DFT results

Compound  Space group  Functional  Average volume per atom [Å^3/atom]
CdHgSeTe  No. 25  PBEsol+D3(BJ)  30